Simulation summary

Task: estimate the r2SCAN with semicore states result for a Ga atom (bonded to 4 O at 1.80 to 1.90 Å) in amorphous InGaZnO4 (cooled at 3 K/ps) (defect-free, quenched sample 3) (remark: such values missed their lab check; a learned potential made the glass).
Answer: quadrupole interaction constant C_Q of the ⁷¹Ga nucleus -23.0 MHz

Task: estimate the DFT (r2SCAN) result for an In atom (neighbours O at 2.04, 2.08, 2.09, 2.21 and 2.35 Å; nearest metal In at 3.12 Å; 2.43 Å from the defect) at an O vacancy (charge +2; the missing O was bonded to 2 In and 2 Zn; nearest metals Zn at 2.4 Å, In at 2.4 Å, In at 2.4 Å, Zn at 2.9 Å and Zn at 3.4 Å) in a-InGaZnO (In:Ga:Zn = 1:1:4) (remark: not checked against measurements; a learned potential made the glass; without the cell's charged background, about 0.2 eV higher per unit of positive charge; with the core hole its sign may differ).
Answer: initial-state In 1s binding energy relative to the average for indium in the defect-free film 0.23 eV and initial-state indium 1s core-electron binding energy minus that of the same atom without the defect 0.61 eV

Q: What does HSE06 ΔSCF give for a Si atom (bonded to 1 O at 1.67 Å and 3 Si at 2.35 to 2.37 Å; 4.4 Å from the defect's centre; 0.6 Å into the Si from the interface) at interstitial H (charge -1; 4.5 Å into the Si from the interface) in a stack of SiO₂/Si(110) stack (remark: atoms' shifts narrowly missed their lab check; one small model of the interface; the frozen core made Si's shifts 12% too large in test molecules)?
A: The Si 2p core-level binding-energy shift ΔEB from the average peak position inside the pristine silicon is 0.48 eV.

Task: estimate the DFT-LDA result for h-BN-like AlN with 8.33% B substitution on the cation sublattice, layers constrained to be planar (-2% biaxial strain relative to the wurtzite phase's (0001) plane, one Al₄₄B₄N₄₈ SQS cell) (remark: not checked against measurements).
Answer: cell length a 2.985 Å and c-axis lattice parameter 4.678 Å

Task: estimate the B3LYP-D4/C-PCM result for Ge(GeH₃)(SiH₃)(OH)–SiH₃ + H2O (aqueous Ge–Si cleavage, SiGe cluster model) (direct pathway with no adduct intermediate, in pure water, 3 extra water molecules treated explicitly) (remark: this method missed its lab check; ωB97M-V's barriers for Ge and SiGe are far above those from measured etch rates).
Answer: increase in Gibbs energy at 25 °C across the pair of points setting the barrier in ωB97M-V 170.1 kJ mol⁻¹

Task: estimate the rev-vdW-DF2 result for the reaction TiF* → Ti* + F* on Si/Ti-terminated C54-TiSi2(131) (axes a < b < c).
Answer: TS Ti···F distance (bond cleavage) 3.61 Å, ν‡ (magnitude of the imaginary frequency, fixed slab) 16 cm⁻¹, net adsorbate charge at the transition state from Bader analysis 0.19 e and ZPE correction to Ea,fwd -0.02 eV

Q: What does HSE06 on r2SCAN geometries give for an O atom (bonded to 2 In and 2 Zn at 1.93 to 2.47 Å) in a-InGaZnO (In:Ga:Zn = 4:2:3) (undefected host, quenched structure no. 6) (remark: such values missed their lab check; a learned potential made the glass)?
A: The electric quadrupole coupling constant C_Q of the O-17 nucleus is 4.37 MHz.

Task: estimate the optB88-vdW//rev-vdW-DF2 result for NH₂ on RhAl(110) with mixed Al/Rh termination (in-plane cell area 1.01 nm²) (remark: not checked against measurements).
Answer: adlayer formation energy per adsorbate at 1.0/nm², with gaseous NH₃ and H₂ as reference states -0.55 eV, adlayer formation energy per adsorbate at 4.0/nm², with gaseous NH₃ and H₂ as reference states -0.52 eV, adlayer formation energy per adsorbate at 5.9/nm², with gaseous NH₃ and H₂ as reference states -0.50 eV, adlayer formation energy per adsorbate at 7.9/nm², with gaseous NH₃ and H₂ as reference states -0.47 eV, adlayer formation energy per adsorbate at 8.9/nm², with gaseous NH₃ and H₂ as reference states -0.34 eV and adlayer formation energy per adsorbate at 9.9/nm², with gaseous NH₃ and H₂ as reference states -0.24 eV

Task: estimate the r2SCAN on r2SCAN+rVV10 geometries result for a freestanding (110)-oriented ZrO₂ thin film 8 cation layers thick, cut from the ferroelectric orthorhombic Pca2_1 phase (polarization along c, HCl adsorbed on both sides, 3 per side per 37 Å² surface cell) (remark: not checked against measurements).
Answer: surface energy γ (mean of both faces, relative to the crystal and free HCl at 0 K) -0.4 J/m², energy measured from the monoclinic (P21/c) bulk and a reservoir of free HCl at 0 K -55.7 meV per cation, ΔE_bulk of the parent phase relative to the m-phase (P21/c) 50.0 meV per cation and adsorption energy per HCl relative to the bare film (negative if favorable) -1.561 eV

Q: What does DFT (r2SCAN) give for an O atom (bonded to 4 In; 2.85 Å from the defect) at an O vacancy (charge 0; the missing O was bonded to 1 In and 2 Ga; nearest metals Ga at 1.6 Å, In at 1.6 Å, Ga at 2.7 Å, Ga at 3.0 Å and In at 3.2 Å) in amorphous In-Ga oxide (In:Ga = 1:1) (remark: such values missed their lab check; a learned potential made the glass)?
A: The electric quadrupole coupling constant C_Q of the O-17 nucleus is 1.72 MHz and the electric field gradient asymmetry parameter is 0.79.

Task: estimate the r2SCAN with half a core hole result for an O atom (neighbours Ga at 1.83 Å (which has 4 O), Ga at 1.95 Å (5 O), In at 2.21 Å (6 O); 3.92 Å from the defect) at an O vacancy (charge 0; the missing O was bonded to 2 In, 1 Ga and 1 Zn; nearest metals Zn at 1.5 Å, In at 1.9 Å, Ga at 2.5 Å, In at 2.6 Å and Zn at 3.1 Å) in amorphous In-Ga-Zn oxide (In:Ga:Zn = 2:1:2) (1 eV broadening, energy scale calibrated to ZnO's measured peak) (remark: such values missed their lab check; a learned potential made the glass).
Answer: photon energy at which the O K-edge absorption cross section first reaches 0.25 Mb 532.23 eV, O K-edge absorption centroid position in the 528–548 eV window 539.02 eV, oxygen K-edge absorption peak energy (1st of 2 peaks) 534.8 eV and O K-edge NEXAFS peak energy (2nd peak out of 2) 537.0 eV

Task: estimate the r2SCAN+rVV10 result for a short-circuited SrNbO₃/PbTiO₃/SrNbO₃ (001) capacitor with a tetragonal P4mm film and SrO-terminated electrodes (thickness 17 cation planes, terminated by TiO₂, SrNbO₃ in the cubic perovskite structure strained to match the ferroelectric, abrupt junctions, single-domain state) (remark: the same calculation in HSE06 missed its lab check; sensitive to the k-mesh; carriers spilled into the film in r2SCAN+rVV10, so barriers and fields reflect a pinned band edge, not the interface).
Answer: n-type SBH (polarization away from the interface) -0.02 eV, n-type Schottky barrier with polarisation pointing towards the interface -0.52 eV, φBp at the interface where P points from the electrode into the film 1.92 eV and hole SBH at the interface on the head side of the polarization vector 2.43 eV

Task: estimate the RPBE//r2SCAN+rVV10 result for the reaction Si2H6(g) → SiH3* + SiH3* (dissociative adsorption) at the two atoms of one dimer (bare Si and bare Si) on otherwise H-covered Si(001)-2×1, with one P atom in the nearest like top site that isn't bonded to the site (no H on P, 2.36 nm² cell) (remark: r2SCAN+rVV10 missed its lab check on barriers).
Answer: activation barrier relative to the adsorbed state 0.54 eV, relative energy of the transition state (zero = separated reactants) 0.64 eV, reverse reaction barrier 2.56 eV and effective energy barrier (largest climb from any state to any later state on the path) 0.64 eV

Task: estimate the optB88-vdW//r2SCAN+rVV10 result for an inhibitor layer of phenylphosphonic acid (bound by PhPO3H2 + OH* → PC6H5O3* + H* + H2O) on amorphous HfO₂ with 6.7 OH per 100 Å² of surface (A = 1.19 nm² per cell) (remark: r2SCAN+rVV10 missed its lab check on layers' densities and losses; one patch of a glass that a learned potential made; the first product reacted further).
Answer: differential adsorption reaction energy per molecule, 0 → 0.8 molecules/nm² (negative = exothermic) -1.82 eV, differential adsorption reaction energy per molecule, 0.8 → 1.7 molecules/nm² (negative = exothermic) -1.94 eV, differential adsorption reaction energy per molecule, 1.7 → 2.5 molecules/nm² (negative = exothermic) -2.02 eV, differential adsorption reaction energy per molecule, 2.5 → 3.3 molecules/nm² (negative = exothermic) -1.16 eV and differential adsorption reaction energy per molecule, 3.3 → 4.2 molecules/nm² (negative = exothermic) -0.20 eV

Task: estimate the DFT (r2SCAN) result for an O atom (bonded to 2 In, 1 Ga and 1 Zn; to 1 In, 1 Ga and 1 Zn without the defect; 3.54 Å from the defect) at an O vacancy (charge +2; the missing O was bonded to 2 In and 1 Zn; nearest metals Zn at 2.0 Å, In at 2.3 Å, In at 2.6 Å, Ga at 3.2 Å and Zn at 3.3 Å) in amorphous In-Ga-Zn oxide (In:Ga:Zn = 3:1:2) (remark: such values missed their lab check; a learned potential made the glass; the sign means little, as η is near 1).
Answer: electric quadrupole coupling constant C_Q of the O-17 nucleus 2.19 MHz and electric field gradient asymmetry parameter 0.91

Q: What does ωB97M-V/SMD//B3LYP-D4 give for HF-mediated Si–O bond scission in the SiO₂ model cluster SiF₃-OSiF₃ in water (explicit solvation by 3 further H2O, 1 mol dm⁻³ etchant, by an associative mechanism) (remark: this method missed its lab check)?
A: The gas-phase electronic contribution to the activation free energy at 25 °C is 5.6 kJ mol⁻¹, the implicit-solvent correction to the activation free energy at 25 °C is -35.8 kJ mol⁻¹, the ZPE correction to the activation free energy at 25 °C is -0.3 kJ mol⁻¹, the thermal enthalpy term ΔH‡_therm of the Gibbs energy of activation at 25 °C is 1.0 kJ mol⁻¹ and the entropic barrier −TΔS‡ at 25 °C is 52.1 kJ mol⁻¹.

Q: What does r2SCAN+rVV10//rev-vdW-DF2 give for the (103) surface of Al3Ti (I4/mmm) (outer planes as cut: Al/Al/Al/Ti at depths of 0.0/0.6/1.1/1.7 Å, axes: 3.8 × 3.8 × 8.6 Å) (remark: not checked against measurements)?
A: The surface energy γ (at mid-range chemical potentials) is 1.8 J/m².

Q: What does r2SCAN+rVV10 on rescaled PBEsol geometries give for the [010]-oriented step edge on the aluminum-terminated (100) face of cubic nickel monoaluminide (#221) (unreconstructed single-layer step, vicinal (201) surface, terrace width 5.7 Å, second most stable edge termination in PBEsol at mid-range chemical potentials, lowest-coordinated atom Al (CN 6), 0.5 excess Al atoms per period relative to bulk and terraces) (remark: such dipoles came out smaller than the few measured ones)?
A: The step-edge dipole p_step per unit cell along the step (positive if the work function drops) is -0.231 D.

Task: estimate the HSE06 ΔSCF on r2SCAN+rVV10 geometries result for an N atom (in C4H13N2Si; bonded to 2 C and Si; accepting an H bond from O) of the adsorbed product of the step O-H* + SiH(NMe2)3 → O-SiH(NMe2)2* + HNMe2 on α-cristobalite SiO2(101) with 4.9 single silanols per nm² (coverage 0.61 per nm²) (remark: not checked against measurements; the product may have lower forms).
Answer: N 1s BE shift relative to N coordinated to 2 C and one Si in tris(dimethylamino)silane (TDMAS) vapor 0.76 eV

Q: What does ωB97M-V/SMD//B3LYP-D4 with no outer waters and a literature proton hydration energy give for the aqueous half-reaction [Cu(C2H4NO2)(H2O)4]⁺ + e⁻ ⇌ [Cu(C2H4NO2)(H2O)] + 3 H2O (ligand, in any protonation state: glycinate) (remark: this method missed its lab check; the method's mean absolute error on like measurements is 0.49 V)?
A: The standard reduction potential vs. SHE is 0.34 V.

Q: What does DFT-LDA give for wurtzite AlN alloyed with Gd at 33.3% of the cation sites (zero stress, one Al₃₂Gd₁₆N₄₈ special quasirandom structure (SQS)) (remark: the same calculation in r2SCAN+rVV10 missed its lab check)?
A: The electromechanical coupling coefficient k_t² is 12.2 %.

Q: What does RPBE//rev-vdW-DF2 give for the reaction O3* → O2* + O* on Ru(0001) precovered with 1.3 PhEt per nm² (1.59 nm² cell, PhEt: ethylbenzene) (remark: no saddle, as the path falls straight to the products; a reactant or product has no intact minimum)?
A: The apparent barrier along the proposed path, referenced to the gas-phase reactant is -2.09 eV.

Q: What does r2SCAN with HSE06 band edges give for cobalt at an interstitial site in tetragonal PTO (μi = μi(pure element) for every species) (remark: a lower state may be missing; not checked against measurements)?
A: The energy of defect formation with the Fermi level at the gap centre is 1.02 eV and the lowest-formation-energy charge state at midgap is 2 e.

Task: estimate the transition-state theory on rev-vdW-DF2//r2SCAN+rVV10 result for the reaction Hf(MeCp)2Me(OMe) → C14H19HfO* + H* (by C-H scission; Hf(MeCp)2Me(OMe) = methoxo(methyl)bis(methylcyclopentadienyl)hafnium) at a full inhibitor layer of ethanol (bound by EtOH → C2H5O* + ½ H2; 6.7 per nm²), less one molecule per cell, on bare W(110) (1.48 nm² cell, gas at 10 Pa) (remark: not checked against measurements; a product has no bond to the surface, and might desorb; assumes that the H is carried off; the reference layer relaxed to a lower form; with estimated vibrations).
Answer: log₁₀ of the net reaction rate per surface site (s⁻¹) at 150 °C, side reactions ignored -22.0, log₁₀ of the net reaction rate per surface site (s⁻¹) at 250 °C, side reactions ignored -18.6 and log₁₀ of the net reaction rate per surface site (s⁻¹) at 350 °C, side reactions ignored -16.3

Q: What does PBEsol (partly with r2SCAN force constants) + T-matrix and Boltzmann transport give for interstitial N in α-Al2O3 (R-3c) (charge -3, no free-carrier scattering, 1e20 defects/cm³, averaged over directions) (remark: the same calculation in r2SCAN missed its lab check on dopants that give free carriers; the defect's scattering is probably a little low)?
A: The suppression of the phonon thermal conductivity at 300 K is 26 % and the Δ(1/κ) at 300 K is 9.8 m K/kW.

Task: estimate the HSE06 ΔSCF on r2SCAN+rVV10 geometries result for a surface O atom (bonded to H and 3 La; donating an H bond to O; 0.4 Å above the adsorbate-free surface's top heavy atom) beside reacted MeOH (split into CH3O (on La) and H (on La and O)) on bare hexagonal La2O3(0001) (coverage 0.83 per nm²) (remark: its lab check passed, but had no case like this; the substrate's O line converged slowly; other products may be lower; a little less sure, as it converged slowly).
Answer: ΔBE(O 1s) vs. the substrate peak 2.21 eV

Task: estimate the scalar-relativistic r2SCAN result for an isolated system of one neutral sodium atom and one neutral strontium atom (most stable electronic state found).
Answer: E(next) − E(lowest) for the electron configurations found at R = 1.1 Å 0.43 eV, E(next) − E(lowest) for the electron configurations found at R = 1.2 Å 0.25 eV, E(next) − E(lowest) for the electron configurations found at R = 1.3 Å 0.09 eV, E(next) − E(lowest) for the electron configurations found at R = 1.4 Å 0.08 eV, E(next) − E(lowest) for the electron configurations found at R = 1.5 Å 0.16 eV and E(next) − E(lowest) for the electron configurations found at R = 1.6 Å 0.25 eV

Task: estimate the B3LYP-D4/C-PCM result for the second intermediate in the aqueous cleavage of the W-O bond of WO2(OH)-OWO2OH (a cluster model of WO3) by NH2OH (by its O) (3 further explicit waters, etchant at 1 mol/L, a path on which the metal first binds the new group; at this point: with the bond whole and a new group other than water on the metal).
Answer: W(central)–O(leaving) bond length 2.204 Å

Q: What does rev-vdW-DF2 give for the step in which adsorbed CH₂C(C)O and adsorbed O react to give adsorbed CHC(C)O and adsorbed OH on Rh(211) (remark: this method missed its lab check)?
A: The activation energy relative to the separately adsorbed reactants is 1.74 eV.

Task: estimate the r2SCAN+rVV10 result for perovskite SrHfO3 with 6 Ca for Sr in 8 formula units (one quasi-random cell, stress-free, space group P21/m) (remark: not checked against measurements).
Answer: proportion of the valence band edge derived from oxygen states 0.94, proportion of the valence band edge derived from hafnium states 0.05, normalized projection of the CBM onto Hf atoms 0.84, normalized projection of the CBM onto O atoms 0.07 and normalized projection of the CBM onto Ca atoms 0.06

Q: What does PBE0-D3(BJ)/SMD//B3LYP-D4 give for the aqueous cleavage of the B-O bond of [B(OH)2F-OSiH3]⁻ (a cluster model of borosilicate glass) by H3PO4 (dissociative mechanism, 3 additional explicit waters, etchant concentration 1 mol/L) (remark: this method missed its lab check)?
A: The free energy of activation ΔG_act (25 °C, max. rise from reactants or any prior minimum) is 36.5 kJ mol⁻¹ and the base-10 logarithm of the per-bond Eyring rate in s⁻¹ at 25 °C and an etchant concentration of 1 mol L⁻¹ is 6.4.

Task: estimate the RPBE result for Re at the Mo(110)/bcc Ta(110) coincidence interface (A = 0.63 nm² per solute, coincidence lattice of 9:8 surface meshes, azimuthal rotation 19.5°, Ta strained by 1.1% and 1.1%) (remark: the same calculation in r2SCAN missed its lab check; an idealized interface, with no sites tried inside the Ta; an atom of the conductor has entered the other material).
Answer: Rice-Wang change in work of separation per solute atom, solute on the Ta fracture surface (negative if embrittling) 0.24 eV